* trigonal VSeTe [P3m1]: LDA calculated band gap 0.00 eV
* ZrGeO4 [I41/a]: GW (G0W0@PBE) calculated band gap 5.78 eV
* orthorhombic CdMgBr2I2 [Pmm2]: HSE06@PBE calculated band gap 3.18 eV
* monoclinic magnesium cadmium zinc telluride (MgCd2ZnTe4) [Cm], ε_[001] = -0.5%, uniaxial: LDA calculated band gap 0.86 eV
* CdMgZn2Se4 [P-42m], +1.6% biaxial strain in the (110) plane: PBE+D3(BJ) calculated band gap 1.05 eV
* hexagonal tantalum hafnium carbide (TaHfC2) [P-6], using the TaNbC2 cell parameters: PBE calculated band gap 0.00 eV
* B1 AlN: HSE06 calculated band gap 5.82 eV; vs observed: AlN (2H, P63mc): band gap = 6.2 eV (direct)
* monoclinic potassium lithium manganese oxide (KLiMn3O6) [C2]: HSEsol (remark: doubtful: the run may have ended in a false, metastable or unconverged electronic or spin state) calculated band gap 1.68 eV